Q: What does DFT (r2SCAN) give for Y6AsP2Se3 [C2/m]?
A: The occupied P 3p band centre relative to E_F is -3.45 eV, the Se 4p orbital occupancy per atom is 4.7 and the occupied Se 4p band centre relative to E_F is -4.74 eV.

Task: estimate the r2SCAN+rVV10 result for Ba2SnSbS5 [Cmc21].
Answer: occupied Sb 5s band centre relative to E_F -9.14 eV, Sb 5p orbital occupancy per atom 2.4, S 3p orbital occupancy per atom 4.9 and occupied S 3p band centre relative to E_F -3.52 eV

Q: What does r2SCAN+rVV10 give for Y4Sb2AsTe [P2/m]?
A: The occupied As 4s band centre relative to E_F is -11.15 eV, the As 4p orbital occupancy per atom is 4.0, the occupied As 4p band centre relative to E_F is -3.04 eV, the Te 5s orbital occupancy per atom is 1.6, the occupied Te 5s band centre relative to E_F is -12.72 eV and the Te 5p orbital occupancy per atom is 4.5.

Q: What does DFT (r2SCAN) give for CuIn2AsS2 [I-4m2]?
A: The occupied As 4s band centre relative to E_F is -11.18 eV, the As 4p orbital occupancy per atom is 3.8, the occupied As 4p band centre relative to E_F is -3.17 eV, the S 3p orbital occupancy per atom is 4.7 and the occupied S 3p band centre relative to E_F is -3.98 eV.

Q: What does DFT (r2SCAN) give for Ru4InSb12 [Im-3]?
A: The occupied Sb 5s band centre relative to E_F is -8.89 eV, the Sb 5p orbital occupancy per atom is 3.2 and the occupied Sb 5p band centre relative to E_F is -2.65 eV.

Task: estimate the r2SCAN+rVV10 result for Ca3Cu2Sn2P4 [P-3m1].
Answer: occupied P 3p band centre relative to E_F -3.64 eV

Task: estimate the r2SCAN+rVV10 result for La6BiTe5 [C2/m].
Answer: occupied Bi 6p band centre relative to E_F -2.44 eV, Te 5s orbital occupancy per atom 1.6, occupied Te 5s band centre relative to E_F -12.25 eV, Te 5p orbital occupancy per atom 4.4 and occupied Te 5p band centre relative to E_F -4.01 eV

Q: What does r2SCAN+rVV10 give for La6Bi3AsTe2 [C2/m]?
A: The occupied Te 5s band centre relative to E_F is -12.08 eV, the Te 5p orbital occupancy per atom is 4.4 and the occupied Te 5p band centre relative to E_F is -3.87 eV.

Task: estimate the DFT (r2SCAN) result for BiCu2S3 [Fdd2].
Answer: occupied S 3p band centre relative to E_F -3.46 eV

Q: What does DFT (r2SCAN) give for Cu3GaSe4 [I-42m]?
A: The occupied Se 4p band centre relative to E_F is -3.30 eV.

Q: What does r2SCAN+rVV10 give for Ca2GaBi4 [I4/mmm]?
A: The occupied Bi 6p band centre relative to E_F is -2.46 eV.

Q: What does r2SCAN+rVV10 give for BaPb8As6 [R-3]?
A: The occupied As 4s band centre relative to E_F is -10.58 eV, the As 4p orbital occupancy per atom is 3.8 and the occupied As 4p band centre relative to E_F is -2.61 eV.

Task: estimate the DFT (r2SCAN) result for CuMg3Sn2S8 [Imm2].
Answer: occupied S 3p band centre relative to E_F -2.28 eV

Task: estimate the DFT (r2SCAN) result for lautite (CuAsS).
Answer: occupied S 3p band centre relative to E_F -4.85 eV

Task: estimate the r2SCAN+rVV10 result for Rb2MgUTe4 [P2/m].
Answer: occupied Te 5s band centre relative to E_F -10.72 eV, Te 5p orbital occupancy per atom 4.8 and occupied Te 5p band centre relative to E_F -2.32 eV

Task: estimate the DFT (r2SCAN) result for Y6TeSe3S2 [C2/m].
Answer: occupied Se 4p band centre relative to E_F -5.01 eV, S 3p orbital occupancy per atom 4.6 and occupied S 3p band centre relative to E_F -5.73 eV

Task: estimate the DFT (r2SCAN) result for Y5GeS4 [I4/m].
Answer: occupied S 3p band centre relative to E_F -5.37 eV

Q: What does r2SCAN+rVV10 give for In3Ga2Bi2 [C2/m]?
A: The occupied Ga 4p band centre relative to E_F is -3.57 eV, the Bi 6s orbital occupancy per atom is 1.7, the occupied Bi 6s band centre relative to E_F is -10.78 eV, the Bi 6p orbital occupancy per atom is 3.2 and the occupied Bi 6p band centre relative to E_F is -2.71 eV.

Task: estimate the DFT (r2SCAN) result for Cs2Tl3Sb [C2/c].
Answer: occupied Sb 5s band centre relative to E_F -8.27 eV, Sb 5p orbital occupancy per atom 3.6 and occupied Sb 5p band centre relative to E_F -1.60 eV

Task: estimate the r2SCAN+rVV10 result for Li2ScPaTe4 [P2/m].
Answer: occupied Te 5s band centre relative to E_F -11.70 eV, Te 5p orbital occupancy per atom 4.7 and occupied Te 5p band centre relative to E_F -3.34 eV

Task: estimate the DFT (r2SCAN) result for Sr2AuNpS5 [Cmc21].
Answer: occupied S 3p band centre relative to E_F -2.29 eV

Q: What does DFT (r2SCAN) give for Y3GeS2 [P-3m1]?
A: The occupied S 3p band centre relative to E_F is -5.18 eV.

Q: What does r2SCAN+rVV10 give for CsCeCoSe3 [Cmcm]?
A: The occupied Co 3d band centre relative to E_F is -2.87 eV, the Se 4p orbital occupancy per atom is 4.7 and the occupied Se 4p band centre relative to E_F is -2.76 eV.

Q: What does r2SCAN+rVV10 give for AgSn4Se5 [I4/m]?
A: The occupied Se 4p band centre relative to E_F is -3.27 eV.